DFT results

According to HSE06, a Cl–F defect pair (Cl_{O}–Fᵢ) in m-ZrO₂ (charge +1, spin 1/2, on the O site with 3 Zr at a mean 2.09 Å, about C1 symmetry, nucleus: Zr with 7 O at 2.06 to 2.26 Å, 2.26 Å from the atom with the most spin) (remark: this charge is never the stable one; the isotropic part is numerically unsure by about 3 MHz; the isotropic part lacks core polarization) has an isotropic ⁹¹Zr hyperfine coupling a of 8.31 MHz.